First-principles data

crystal, symmetry, system, functional, calculated Eg [eV]
HfZrNbS6, P312, "sheet, 4 layers", r2SCAN+D3(BJ), 0.00